Simulation summary

When ZnRu4La2Ge3 [P-4m2] is calculated with r²SCAN+SOC, the atomic volume is 18.6 A^3/atom.

When Pd8Pt2NbTa [C2/m] (uniaxial strain ∥ [100]: +4.5%) is calculated with r2SCAN, the atomic volume is 15.5 A^3/atom.

When InScY2N4 [I4/mmm] (pressure: 6 GPa) is calculated with PET-OMAD-S (machine-learned potential), the atomic volume is 12.7 A^3/atom.

When TiGe3C4 [P3m1] is calculated with PBEsol, the atomic volume is 12.2 A^3/atom.

We ran HISS on La2Al2Se3S [Pm] and found that its atomic volume is 23.5 A^3/atom.

We ran r2SCAN on Li3PSe4 [I-42m] and found that its atomic volume is 23.0 A^3/atom.

We ran HSE06+D3 on LaClBrI [R3m] and found that its atomic volume is 35.5 A^3/atom.

When Mn3Nb2Si [R-3m] is calculated with r²SCAN+rVV10, the atomic volume is 13.5 A^3/atom.

We ran BEEF-vdW on CaBiAsO6 [P312] and found that its atomic volume is 13.8 A^3/atom.

We ran WC on AlB2-type NbB2 and found that its atomic volume is 9.2 A^3/atom.

When MoW2Ta3 [P4/mmm] is calculated with SevenNet-l3i5 (machine-learned potential), the atomic volume is 17.0 A^3/atom.

We ran LDA on Y2Pt3Cu [R-3m] and found that its atomic volume is 17.2 A^3/atom.